Computed values

CdZn3O4 in Amm2, orthorhombic by LDA -> average electron effective mass 0.12 mₑ